Simulation summary

* bare Mo(110), ordered monolayer of the phosphonic acid C11H26NO3P (R-PO(OH)2 → RPO3H* + ½ H2, R = 11-aminoundecyl): rev-vdW-DF2 (remark: not checked against measurements; a small difference, which magnifies errors) ΔE per added molecule (3.58 → 4.09 molecules/nm², ΔE < 0 favorable) -4.2 eV, ΔE per added molecule (4.09 → 4.77 molecules/nm², ΔE < 0 favorable) -4.5 eV
* bare Ni(111), ordered monolayer of the phosphonic acid C12H24F3O3P (R-PO(OH)2 → RPO3H* + ½ H2, R = 12,12,12-trifluorododecyl): BEEF-vdW on rev-vdW-DF2 geometries (remark: not checked against measurements; a small difference, which magnifies errors) ΔE per added molecule (3.21 → 3.85 molecules/nm², ΔE < 0 favorable) 0.7 eV, ΔE per added molecule (3.85 → 4.81 molecules/nm², ΔE < 0 favorable) -3.0 eV
* unmodified ruthenium (10$\bar{1}$0), ordered monolayer of the carboxylic acid C9H18O2 (R-COOH → RCOO* + ½ H2, R = octyl): r2SCAN+rVV10 on rev-vdW-DF2 geometries (remark: not checked against measurements; a small difference, which magnifies errors) ΔE per added molecule (3.49 → 4.36 molecules/nm², ΔE < 0 favorable) -2.9 eV
* unmodified aluminum (111), ordered monolayer of the phosphonic acid C6H7O3P (R-PO(OH)2 → RPO3* + H2, R = phenyl): r2SCAN+rVV10 on rev-vdW-DF2 geometries (remark: not checked against measurements; a thicker slab binds a little more weakly; a small difference, which magnifies errors) ΔE per added molecule (3.63 → 4.15 molecules/nm², ΔE < 0 favorable) -4.0 eV
* bare (110) surface of RuAl, ordered monolayer of the sulfonic acid C8H18O3S (R-SO3H → RSO3* + ½ H2, R = octyl): rev-vdW-DF2 (remark: not checked against measurements; r2SCAN+rVV10's magnetism here may be an artefact; a small difference, which magnifies errors) ΔE per added molecule (3.19 → 3.99 molecules/nm², ΔE < 0 favorable) -2.5 eV
* bare tetragonal SrTiO3(001), TiO2-ended, ordered monolayer of the amine C6H7N (R-NH2 → RNH2*, R = phenyl): r2SCAN+rVV10 on rev-vdW-DF2 geometries (remark: not checked against measurements; a small difference, which magnifies errors) ΔE per added molecule (2.20 → 3.30 molecules/nm², ΔE < 0 favorable) -1.5 eV
* pristine anatase TiO$_{2}$(101), ordered monolayer of the carboxylic acid C13H23F3O2 (R-COOH → RCOO* + H*, R = 12,12,12-trifluorododecyl, H* on a surface anion): r2SCAN+rVV10 on rev-vdW-DF2 geometries (remark: not checked against measurements; a small difference, which magnifies errors; at one density or more, protons moved, so the layer isn't quite the equation's product) ΔE per added molecule (3.45 → 3.88 molecules/nm², ΔE < 0 favorable) -2.5 eV
* bare RuO2(110), ordered monolayer of the alcohol C8H18O (R-OH → RO* + H*, R = octyl, H* on a surface anion): rev-vdW-DF2 (remark: not checked against measurements; r2SCAN+rVV10's magnetism here may be an artefact; a small difference, which magnifies errors; at one density or more, protons moved, so the layer isn't quite the equation's product; at one density or more, without spin, though the layer may be magnetic) ΔE per added molecule (3.40 → 5.10 molecules/nm², ΔE < 0 favorable) -1.5 eV
* bare (1$\bar{1}$02) surface of α-Al$_{2}$O$_{3}$, ordered monolayer of the thiol C18H38S (R-SH → RS* + H*, R = octadecyl, H* on a surface anion): optB88-vdW on rev-vdW-DF2 geometries (remark: not checked against measurements; a small difference, which magnifies errors) ΔE per added molecule (2.74 → 4.11 molecules/nm², ΔE < 0 favorable) -4.1 eV
* bare monoclinic ZrO2(001), ordered monolayer of the sulfonic acid C10H5F17O3S (R-SO3H → RSO3* + H*, R = 1H,1H,2H,2H-perfluorodecyl, H* on a surface anion): rev-vdW-DF2 (remark: not checked against measurements; the surface may rebuild to a lower form; a small difference, which magnifies errors; at one density or more, includes a rearrangement of the surface) ΔE per added molecule (1.86 → 2.48 molecules/nm², ΔE < 0 favorable) -3.2 eV, ΔE per added molecule (2.48 → 3.73 molecules/nm², ΔE < 0 favorable) -3.3 eV
* bare Au(111), ordered monolayer of the carboxylic acid C12H25NO2 (R-COOH → RCOO* + ½ H2, R = 11-aminoundecyl): BEEF-vdW on rev-vdW-DF2 geometries (remark: not checked against measurements; without the herringbone reconstruction; a small difference, which magnifies errors) ΔE per added molecule (3.92 → 4.58 molecules/nm², ΔE < 0 favorable) -1.6 eV, ΔE per added molecule (4.58 → 5.49 molecules/nm², ΔE < 0 favorable) 1.2 eV
* bare hexagonal La2O3(0001), ordered monolayer of the phosphonic acid C6H7O3P (R-PO(OH)2 → RPO3H* + H*, R = phenyl, H* on a surface anion): optB88-vdW on rev-vdW-DF2 geometries (remark: not checked against measurements; a small difference, which magnifies errors; at one density or more, protons moved, so the layer isn't quite the equation's product; at one density or more, includes a rearrangement of the surface) ΔE per added molecule (2.99 → 3.74 molecules/nm², ΔE < 0 favorable) -4.0 eV, ΔE per added molecule (3.74 → 4.99 molecules/nm², ΔE < 0 favorable) -0.2 eV